Computed values

At the ωB97M-V/C-PCM//B3LYP-D4 level, the aqueous cleavage of the Si-N bond of Si(NH2)3-NH2 (a cluster model of silicon nitride) by HF2⁻ (6 further explicit waters, etchant at 1 mol/L, associative path) (remark: this method missed its lab check; the change with temperature is unreliable; ωB97M-V's Si-N barriers are far below those from measured etch rates) shows a log10 of the pseudo-first-order Eyring rate constant per bond in s⁻¹ at 80 °C and 1 mol/L etchant of 5.4.

At the ωB97M-V/C-PCM//B3LYP-D4 level, the aqueous cleavage of the Si-Si bond of SiH2(SiH3)-SiH3 (a cluster model of silicon) by HF (1 further explicit water, etchant at 1 mol/L, associative path) (remark: this method missed its lab check; the change with temperature is unreliable) shows a log10 of the pseudo-first-order Eyring rate constant per bond in s⁻¹ at 80 °C and 1 mol/L etchant of -14.3.

At the ωB97M-V/C-PCM//B3LYP-D4 level, the aqueous cleavage of the Si-N bond of Si(OH)2F-NHSiH3 (a cluster model of silicon nitride) by HF2⁻ with NH4⁺ (3 further explicit waters, etchant at 1 mol/L, its parts already together, associative path) (remark: this method missed its lab check; the change with temperature is unreliable; ωB97M-V's Si-N barriers are far below those from measured etch rates) shows a log₁₀(k_TST/s⁻¹) per bond (80 °C, [preassociated etchant] = 1 M) of 3.5.

At the ωB97M-V/SMD//B3LYP-D4 level, the aqueous cleavage of the Si-O bond of SiH(SiH3)2-OH (a cluster model of silicon) by F⁻ (3 further explicit waters, etchant at 1 mol/L, associative path) (remark: this method missed its lab check; the change with temperature is unreliable; rough, as its top isn't a saddle) shows a log10 of the pseudo-first-order Eyring rate constant per bond in s⁻¹ at 80 °C and 1 mol/L etchant of -1.6.

According to r2SCAN-D4/SMD//B3LYP-D4, Sn–O bond cleavage by F⁻ in the tin silicate cluster model SnF3-OSi(OH)3 in aqueous solution (3 further explicit waters, etchant at 1 mol/L, a path on which the metal first binds the new group) (remark: this method missed its lab check; the change with temperature is unreliable; rough, as its top isn't a saddle; the metal has fewer neighbors than in many solids, so may react far more easily than its film; the metal may hold too few waters; ωB97M-V's barriers on metals are below measured ones; forms with a further bridge, which can be much lower, were left out) has a log10 of the pseudo-first-order Eyring rate constant per bond in s⁻¹ at 80 °C and 1 mol/L etchant of 2.6.

At the r2SCAN-D4/SMD//B3LYP-D4 level, Si-O bond breaking by HF2⁻(aq) in SiO2 modeled as a SiF3-OSiF3 cluster (3 further explicit waters, etchant at 1 mol/L, associative path) (remark: this method missed its lab check; the change with temperature is unreliable; rough, as its top isn't a saddle) shows a log10 of the pseudo-first-order Eyring rate constant per bond in s⁻¹ at 80 °C and 1 mol/L etchant of 8.8.

According to ωB97M-V/C-PCM//B3LYP-D4, the aqueous Si(OH)2F-OSi(OH)3 + F⁻ reaction (Si–O cleavage, SiO2 cluster model) (2 further explicit waters, etchant at 1 mol/L, associative path) (remark: this method missed its lab check; the change with temperature is unreliable) has a log10 of the pseudo-first-order Eyring rate constant per bond in s⁻¹ at 80 °C and 1 mol/L etchant of 3.8.

According to r2SCAN-D4/SMD//B3LYP-D4, H2O2-mediated cleavage of the Ti–N bond in aqueous solution (O–O bond preserved, oxidised titanium nitride surface modelled as a Ti(OH)3-NH2 cluster) (3 further explicit waters, etchant at 1 mol/L, a path on which the metal first binds the new group) (remark: this method missed its lab check; the change with temperature is unreliable; the metal has fewer neighbors than in many solids, so may react far more easily than its film; the metal may hold too few waters; ωB97M-V's barriers on metals are below measured ones) has a log10 of the pseudo-first-order Eyring rate constant per bond in s⁻¹ at 80 °C and 1 mol/L etchant of 6.9.

According to PBE0-D3(BJ)/SMD//B3LYP-D4, the Ge-Ge bond oxidation of GeH(GeH3)2-GeH3 (germanium cluster model) by H2O2 with HF in aqueous solution (3 further explicit waters, etchant at 1 mol/L, its parts already together, one-step oxidation) (remark: this method missed its lab check; the change with temperature is unreliable; B3LYP-D4 and ωB97M-V disagree, so the saddle may be misplaced; ωB97M-V's barriers for Ge and SiGe are far above those from measured etch rates) has a log₁₀(k_TST/s⁻¹) per bond (80 °C, [preassociated etchant] = 1 M) of -8.7.

At the ωB97M-V/C-PCM//B3LYP-D4 level, the aqueous cleavage of the Si-O bond of Si(OH)2-O in the ring Si(OH)2O(SiH2O)4 (a cluster model of SiO2) by HF with H3PO4 (3 further explicit waters, etchant at 1 mol/L, its parts already together, associative path) (remark: this method missed its lab check; the change with temperature is unreliable) shows a log₁₀(k_TST/s⁻¹) per bond (80 °C, [preassociated etchant] = 1 M) of 4.2 and a log₁₀(k_TST/s⁻¹) per bond (160 °C, [preassociated etchant] = 1 M) of 3.7.

At the LC-ωPBE-D3(BJ)/SMD//B3LYP-D4 level, the aqueous cleavage of the Si-N bond of SiF3-NHSi(NH2)3 (a cluster model of silicon nitride) by OH⁻ (3 further explicit waters, etchant at 1 mol/L, associative path) (remark: this method missed its lab check; the change with temperature is unreliable; ωB97M-V's Si-N barriers are far below those from measured etch rates) shows a log10 of the pseudo-first-order Eyring rate constant per bond in s⁻¹ at 80 °C and 1 mol/L etchant of 4.1.

According to LC-ωPBE-D3(BJ)/SMD//B3LYP-D4, the aqueous cleavage of the Si-Si bond of Si(SiH3)2(OH)-SiH3 (a cluster model of silicon) by OH⁻ (2 further explicit waters, etchant at 1 mol/L, associative path) (remark: this method missed its lab check; the change with temperature is unreliable) has a log10 of the pseudo-first-order Eyring rate constant per bond in s⁻¹ at 80 °C and 1 mol/L etchant of 3.8.